Computed values

Within BLYP, Ni6In5Sn in R32, no. 155 (remark: doubtful: it includes the strain energy of another functional's geometry) is found to have an energy of mixing from NiSn and NiIn in the P63/mmc structure of -1.430 meV/atom.

Ni2InSn in P-6m2, no. 187 was studied in HSE06 hybrid DFT (remark: doubtful), where its energy of mixing from NiSn and NiIn in the P63/mmc structure equals -0.242 meV/atom.